First-principles data

* tetragonal Ca$_2$YCu$_3$ [P4/mmm, tetragonal]: PBEsol (remark: doubtful) resistivity ρ at 300 K 20.2 uOhm cm
* tetragonal BaZnGa$_2$Mg [I-4m2, tetragonal]: r²SCAN resistivity ρ at 300 K 21.4 uOhm cm
* orthorhombic V$_3$CN$_2$ [Ima2, orthorhombic], in the Ta$_3$CN$_2$ lattice: PBEsol resistivity ρ at 300 K 72.7 uOhm cm
* tetragonal Ti$_4$CuAg [P4/mmm, tetragonal]: PBEsol resistivity ρ at 300 K 37.4 uOhm cm
* hexagonal Ta$_4$SnC$_2$P [P-6m2, hexagonal]: r²SCAN resistivity ρ at 300 K 25.4 uOhm cm
* tetragonal MgRhCu$_2$ [I-4m2, tetragonal], in the MgAgCu$_2$ lattice: PBEsol resistivity ρ at 300 K 12.1 uOhm cm
* orthorhombic ZrHf$_3$C$_4$ [Cmmm, orthorhombic], in the ZrTa$_3$C$_4$ lattice: r²SCAN resistivity ρ at 300 K 10.7 uOhm cm
* CaZnGeH [P4/nmm]: PBEsol resistivity ρ at 300 K 17.9 uOhm cm
* orthorhombic AgIn [Pmma, orthorhombic]: PBEsol resistivity ρ at 300 K 12.4 uOhm cm
* GaAl5 [P-3m1]: PBEsol resistivity ρ at 300 K 3.8 uOhm cm
* AlSc3Ru2 [P4/mmm], on the lattice of MgSc3Ru2: PBEsol resistivity ρ at 300 K 11.4 uOhm cm
* tetragonal TiTaZn$_4$ [P4/mmm, tetragonal], in the TiVZn$_4$ lattice: PBEsol resistivity ρ at 300 K 10.2 uOhm cm
* tetragonal PtAl$_5$ [I4/mcm, tetragonal]: r²SCAN resistivity ρ at 300 K 19.5 uOhm cm
* tetragonal LaRhZnGe$_2$ [I-4m2, tetragonal]: PBEsol resistivity ρ at 300 K 54.2 uOhm cm
* tetragonal AgPt [P4/mmm, tetragonal], superlattice with 1/1 periodicity: PBEsol resistivity ρ at 300 K 6.5 uOhm cm
* orthorhombic Ta$_3$Mo [Cmcm, orthorhombic]: r²SCAN resistivity ρ at 300 K 16.7 uOhm cm
* hexagonal Hf$_2$Al [P6$_3$/mmc, hexagonal]: PBEsol resistivity ρ at 300 K 41.0 uOhm cm
* rhombohedral Nb$_2$GaC [R3m, rhombohedral]: PBEsol resistivity ρ at 300 K 17.7 uOhm cm
* orthorhombic SrAgIn [Imm2, orthorhombic]: r²SCAN resistivity ρ at 300 K 34.7 uOhm cm
* orthorhombic TaWMo$_2$As$_4$ [Pmm2, orthorhombic]: r²SCAN resistivity ρ at 300 K 28.4 uOhm cm
* tetragonal CaScSb [P4/nmm, tetragonal]: r²SCAN (remark: doubtful) resistivity ρ at 300 K 87.5 uOhm cm
* tetragonal SrIrNiP$_2$ [I-4m2, tetragonal], in the CaIrNiP$_2$ lattice: r²SCAN resistivity ρ at 300 K 56.9 uOhm cm
* IrNiCuAl3 [P4mm]: r²SCAN resistivity ρ at 300 K 9.8 uOhm cm
* cubic V$_6$GeSn [Pm-3, cubic]: PBEsol (remark: doubtful) resistivity ρ at 300 K 166.0 uOhm cm